clean Cu(111), Si atom (bonded to O and 3 C) of intact adsorbed SiMe3(OH), coverage 1.14 per nm²
functional: RPBE ΔSCF on r2SCAN+rVV10 geometries
remark: its lab check passed, but had no case like this; the hole is probably overscreened in this small cell
Si 2p3/2 BE (vs. E_F, one-point calibration to experiment): 101.33 eV

an extra O atom in amorphous NbN, in one cell, at the most stable site, with nearby atoms Nb 2.09, Nb 2.15, Nb 2.25, Nb 2.39 Å away, without zero-point energy
functional: r²SCAN
remark: not checked against measurements; a most stable site has a host atom moved to another place, and a lower one may have been missed; a learned potential made the glass
incorporation energy per atom at the most stable site (triplet O2 gas reference): -4.08 eV

a 2-atom Nb cluster on bare TiC(100), lowest form found, unreacted with the surface
functional: GGA-PBEsol
remark: the same calculation in r2SCAN+rVV10 missed its lab check
−E_form per atom of the adsorbed cluster, relative to isolated adatoms (positive = stable): 0.48 eV
dissociation energy for loss of one atom as an isolated adatom: 0.96 eV
formation energy per atom relative to the bulk metal: 1.79 eV

amorphous 4:1:1 indium-gallium-zinc oxide, O atom (of a hydroxyl; neighbours In at 2.16 Å (which has 6 O), In at 2.23 Å (5 O), In at 2.51 Å (6 O); H at 0.988 Å; 0.99 Å from the defect) at interstitial H (charge +1; as a hydroxyl; nearest metals Ga at 2.6 Å, In at 2.6 Å, In at 2.8 Å, In at 3.0 Å and In at 3.3 Å), 1 eV broadening, energy scale calibrated to ZnO's measured peak
functional: r2SCAN with half a core hole
remark: not checked against measurements; a learned potential made the glass; the structure isn't a minimum in HSE06; includes a lasting rearrangement of the glass
X-ray absorption cross-section σ at O K-edge peak 1 of 2: 0.78 Mb
O K-edge absorption cross section at the 2nd of 2 peaks: 1.63 Mb